With RPBE//rev-vdW-DF2, we obtain for H2 adsorbed on the (0001) surface of Ru precovered with 3.1 Me-amd per nm² (1.59 nm² cell, Me-amd: N,N'-dimethylacetamidinate) (remark: the same calculation in rev-vdW-DF2 missed its lab check on clean surfaces; an adsorbed state may be short-lived; it may split as it lands; the clean surface's cell may differ in width) an adsorption energy difference from the bare surface (positive if weaker) of 0.32 eV.

With ωB97M-V/C-PCM//B3LYP-D4, we obtain for the aqueous oxidation of the Si-Si bond of Si(NH2)3-SiH3 (a cluster model of silicon-rich nitride) by peracetic acid (multistep oxidation in 1 M etchant with 3 extra explicit solvent waters) (remark: this method missed its lab check) an activation free energy at 25 °C (largest rise from the reactants or any earlier minimum) of 46.2 kJ mol⁻¹ and a lg(k/s⁻¹) per bond from Eyring theory at 25 °C and c(etchant) = 1 mol/L of 4.7.

Calculations on the reaction Zn-O-H* + SiH(NMe2)3 → Zn-O-SiH(NMe2)2* + HNMe2 (next cycle's ligand exchange; following O-H* + ZnMe2 → O-ZnMe* + CH4 and then O-ZnMe* + H2O → O-Zn(OH)* + CH4; the grafted Zn is bonded to one O and one OH of the surface) on α-cristobalite SiO2(101) surface with 4.9 single silanol groups/nm² (periodic cell with a 1.63 nm² cross section) with r²SCAN+rVV10 (remark: the reference surface relaxed to a lower form; so low a frequency is only rough) yield a TS imaginary frequency (lower bound) of 44 1/cm.

Calculations on S-doped GaAlAs2 (P-4m2, 1.4×10²¹ cm⁻³, 6.25% of As sites substituted) (ordered alloy, periodically repeated neutral dopants, lattice constants fixed at the undoped r2SCAN values, no SOC) with DFT (r2SCAN) (remark: the same calculation in HSE06 missed its lab check) yield a free-carrier optical mass for light polarised along c (rigid-band host, equal electron concentration) of 0.409 m_e and a rigid-band optical mass m*_opt perpendicular to c of the undoped crystal at matched electron density of 0.348 m_e.

With rev-vdW-DF2, we obtain for gaseous Sc(C12H22NO2)3 (C12H22NO2 has SMILES CCC(C=C([O-])C(C)(C)C)=NCCOC) (from the crystal with space group P21/c, 4 formula units per primitive cell, hypothetical packing copied from the Er analogue) a total dipole moment of 3.19 D, an average Sc-O bond distance of 2.210 Å and an average Sc-N bond distance of 2.342 Å.

Calculations on polar orthorhombic (Pca21) Hf0.5Zr0.5O2 with Gd on 12.5% of the cation sites and compensating vacancies on 3.12% of the O sites ((111) film at +2% biaxial strain, one quasi-random Hf14Zr14Gd4O62 cell, lowest unconstrained path found for polarization reversal in 32 formula units) with r²SCAN+rVV10 (remark: not checked against measurements; the polar phase is strongly distorted) yield a polarization switching barrier of 53.1 meV per formula unit.

With PBEsol on HSE06 geometries, we obtain for Au on the Ga site in monoclinic Ga2O3 (charge +1, spin 1/2, on the Ga site with 6 O at a mean 2.00 Å, about C1 symmetry, nucleus: Ga with 4 O at 1.83 to 1.85 Å, 3.42 Å from the atom with the most spin) (remark: the isotropic part lacks core polarization) an isotropic hf interaction constant a of ⁶⁹Ga of -7.93 MHz and a ⁶⁹Ga anisotropic hyperfine parameter b (A∥ = a + 2b) of 3.10 MHz.

Calculations on an unsupported (010) nanosheet comprising 6 cationic layers of antipolar Pbca-HfO2 (indices for (a, b, c) = (10.0, 5.2, 5.0) Å, substitutional NH on O sites, 2 per 50 Å² on each side) with r²SCAN on r²SCAN+rVV10 geometries (remark: not checked against measurements) yield a surface energy σ (mean of both faces, relative to the crystal and free NH3 and H2O at 0 K) of 2.53 J m-2, an E_rel w.r.t. bulk monoclinic P21/c, NH3(g) and H2O(g) at 0 K of 706.3 meV per cation and a total energy of the corresponding bulk phase relative to the bulk m-phase (P21/c) of 44.1 meV per cation.

Calculations on the Σ3 (55-1)/(117)[1-10] asymmetric tilt grain boundary in fcc Cu (pulled along its normal at 0 K with the lateral lattice held, 53-site bicrystal 2.5 Å across at its narrowest with boundaries 13 Å apart, 450 eV cutoff, strain counted from the clean bicrystal's length, tension positive) with DFT-PBEsol yield a normal stress σ at a strain of 14.25% of 16.0 GPa.

With LDA on r²SCAN+rVV10 geometries, we obtain for a shorted capacitor of polar (Pca21) ZrO2 (001) between Ti-ended TiN(111) electrodes (8 cation planes thick, rock-salt TiN strained to fit the film, abrupt single-domain model, polarization counted from cubic fluorite, with 1/2 O removed and 1/2 N added for each outermost cation at its top interface) (remark: not checked against measurements; a band edge is near the Fermi level in r2SCAN+rVV10, so carriers may spill into the film; electrons in the film probably pin an interface's barrier) a difference in average electron barrier height of the two interfaces (polarization up minus down) of -0.07 eV.

Calculations on a w-AlN(0001) parallel-plate capacitor (WSi2(110) plates, shorted, V = 0) (8 cation planes thick, tetragonal WSi2 strained to fit the film, abrupt single-domain model, polarized from bottom to top, with one N vacancy in the outermost layer at the top interface, one per 75 Å², neutral cell, planes counted from the interface that the polarization points away from) with r²SCAN+rVV10 (remark: not checked against measurements; an electrode reconstructed) yield a cation–anion polar displacement along the film normal in cation plane 1 of 0.57 Å, a cation–anion polar displacement along the film normal in cation plane 2 of 0.59 Å, a cation–anion polar displacement along the film normal in cation plane 3 of 0.59 Å, a cation–anion polar displacement along the film normal in cation plane 4 of 0.59 Å, a cation–anion polar displacement along the film normal in cation plane 5 of 0.59 Å and a cation–anion polar displacement along the film normal in cation plane 6 of 0.59 Å.

Calculations on Ca on Ga's site next to In on Ga's site in wurtzite GaN (space group P63mc) (charge 0, spin 1/2, about C1 symmetry, nucleus: N with 3 Ga at 1.95 to 1.98 Å and 1 Ca at 2.26 Å, with the most spin) with PBEsol on HSE06 geometries yield an isotropic ¹⁴N hfcc of 13.0 MHz, a ¹⁴N dipolar HFCC A_dip (A∥ = A_iso + 2A_dip) of 18.3 MHz, a CQ(¹⁴N) of 0.41 MHz and a spin-up minus spin-down electron count in the atom's Voronoi cell of 0.396 electrons.

With hybrid DFT (HSE06), we obtain for C on N's site next to interstitial H in h-BN (space group P63/mmc) (at the measured lattice, charge -1, spin 1/2, about C3v symmetry, nucleus: C with 1 H at 1.29 Å and 3 B at 1.51 Å, part of the defect, 1.29 Å from the atom with the most spin) (remark: this charge is never the stable one) a principal ¹³C hyperfine coupling constant of smallest magnitude of 91.6 MHz, a ¹³C hyperfine principal value A2 (intermediate in magnitude) of 91.6 MHz, a largest-magnitude principal value of the ¹³C hyperfine tensor of 103 MHz and a core-polarization correction to the ¹³C Fermi-contact hyperfine coupling of -0.73 MHz.

With HSE06 on r²SCAN geometries, we obtain for an O atom (bonded to 2 In and 2 Zn; 3.35 Å from the defect) at an O vacancy (charge 0; the missing O was bonded to 2 In and 2 Zn; nearest metals In at 1.2 Å, Zn at 2.0 Å, In at 2.5 Å, Zn at 2.7 Å and Zn at 3.6 Å) in amorphous In-Zn oxide (In:Zn = 1:5) (remark: such values missed their lab check; a learned potential made the glass) an oxygen-17 quadrupolar coupling C_Q of 4.37 MHz.

Calculations on Ta at an interstitial site in 4H-SiC (4H polytype, charge +2, spin 1/2, about Cs symmetry, nucleus: C with 4 Si at 1.84 to 1.89 Å, 3.96 Å from the atom with the most spin, mean of 2 alike) with r²SCAN on HSE06 geometries (remark: in a test radical the isotropic part was over 25% off the all-electron value) yield a ¹³C isotropic hyperfine parameter a_iso of 18.6 MHz and a ¹³C anisotropic hyperfine parameter b (A∥ = a + 2b) of 1.45 MHz.

Calculations on a pair made of Ga on the In site and a vacant In site in c-In2O3 (In sites with 6 O ligands, mean bond length 2.19 Å, and 6 O ligands, mean bond length 2.19 Å, net spin moment 3 μB when the charge is +2 and 2 μB when it is +1) with hybrid DFT (HSE06) (remark: the same atoms are lower as another defect; the carrier changes its orbital on the way; the host also self-traps holes; from an extrapolated curve; such barriers missed their lab check, and real ones can be far lower) yield a classical activation energy for hole capture at charge +1, from the CC diagram of 0.04 eV.

With r²SCAN+rVV10, we obtain for orthorhombic Pca2_1 HfO2:Sr (3.12% of cation sites) with compensating vacancies on 1.56% and additional uncompensated vacancies on 1.56% of the O sites (fully relaxed at zero stress, one Hf31SrO62 special quasirandom structure, uniform switching path that exchanges the polar and spacer layers) an anion switching displacement relative to the cations (mean) of 0.543 Å and a mean effective charge of an anion over its switching displacement of -1.97 e.

With r²SCAN+rVV10, we obtain for B3-type ZnO with cation-site occupancies of 4.17% Na and 4.17% B (fully relaxed, single Zn44Na2B2O48 SQS) (remark: not checked against measurements) an a-axis length of 4.508 Å.

With ωB97M-V//ωB97X-D3(BJ), we obtain for gaseous Zr(OMe)3(OSiMe3) (name: trimethoxo(trimethylsiloxo)zirconium) (remark: not checked against measurements) a vertical IE of 9.69 eV and an IE_ad of 8.78 eV.

With RPBE-D3//r²SCAN+rVV10, we obtain for Ti(OiPr)4 adsorbed on fluorinated monoclinic ZrO2(-111), with 18.0 F per nm² (molecular adsorption, coverage 0.56 nm⁻²) (remark: not checked against measurements; the surface is metastable, as it has a lower form; a bond of the surface opens) an adsorption energy E_ads (negative = exothermic) of -1.65 eV.

Calculations on the etch step F(g) → F (on the site's own Ge), with the surface's Ge-Ge parted (the first reaction of F• near the Ge-Ge chain bond of (*Ge)(*GeH)GeF2; once the site has reacted with 1 HF) on Ge(110) covered by 1 ML H (one per top Ge atom) (lateral cell area of 1.36 nm²) with HSE06-D3(BJ)//r²SCAN+rVV10 (remark: not checked against measurements) yield a reaction energy relative to the separated reactants of -3.35 eV.

With ωB97M-V/SMD//B3LYP-D4 with no outer waters and a literature proton hydration energy, we obtain for the aqueous half-reaction [Ce(C6H5O7)(H2O)5]⁺ + H2O + e⁻ ⇌ [Ce(C6H5O7)(H2O)6] (ligand, in any protonation state: citrate) (remark: this method missed its lab check; the method's mean absolute error on like measurements is 0.49 V) a standard-state reduction potential referenced to SHE of 1.57 V.

With DD-r²SCAN + one-dimensional multiphonon theory with HSE06 coupling, we obtain for Hg on Sn's site in rutile SnO2 (space group P42/mnm) (net spin 2 μB at charge 0 and 1 μB at charge -1) (remark: other routes probably dominate; such values missed their lab check badly, and real capture can be far faster) a hole-capture cross section of the -1 charge state at room temperature, direct multiphonon process of 3.7e-22 cm².

Calculations on single-layer SnS-type PbSnS2 with upper Sn/S and lower Pb/S atoms (fixed-cell uniform switching path, s the path length in the coordinates of every atom) with r²SCAN+rVV10 (remark: not checked against measurements) yield a metal-atom polar displacement along the armchair axis (s = 0.58 Å) of -0.17 Å, a metal-atom polar displacement along the armchair axis (s = 0.67 Å) of -0.22 Å and a metal-atom polar displacement along the armchair axis (s = 0.74 Å) of -0.26 Å.